Simulation summary

Formula & Symmetry & Theory & Result \\
\hline
ScMoSi & Pnma & r²SCAN & mass per unit volume 5.54 g cm⁻³; energy above the convex hull of competing phases -35 meV per atom; crystal binding energy relative to isolated atoms 5.43 eV per atom; DOS at the Fermi level 0.49 per eV per atom \\
pyrochlore neodymium hafnate & - & HSE06 & cell volume per atom 14 Å^3/atom \\
Sc$_5$Zr$_4$N$_{10}$ & P$\bar{1}$ & r²SCAN & magnetic moment per atom 0.0 μB per atom \\
Th$_2$Al$_3$Si(110) slab & Pmm2 & r²SCAN & vacuum work function 3.8 eV \\